Simulation summary

With PBEsol+DMFT, we obtain for Cd₂Nb₂Ta in I4/mmm a largest paramagnetic-state d-shell local moment at long times of 0.120 μ_B, a maximum short-time (τ = 0) d-shell moment of 1.776 μ_B and a quasiparticle mass enhancement of 1.095.
Calculations on Fe substituting for Si in Ir2Si in Pnma (1 in 8) with PBEsol+DMFT yield a largest paramagnetic-state d-shell local moment at long times of 2.584 μ_B and a maximum short-time (τ = 0) d-shell moment of 2.815 μ_B.
With PBEsol+DMFT, we obtain for a neutral Ni-site vacancy (V_Ni) in Al₃Mg₂Ni in P6₃/mmc (36-atom cell) a largest paramagnetic-state d-shell local moment at long times of 0.019 μ_B and a maximum short-time (τ = 0) d-shell moment of 0.939 μ_B.
Calculations on a neutral Mn-site vacancy (V_Mn) in AlGaMn in P4₂/mmc (24-atom cell) with PBEsol+DMFT yield a largest paramagnetic-state d-shell local moment at long times of 2.083 μ_B and a maximum short-time (τ = 0) d-shell moment of 2.643 μ_B.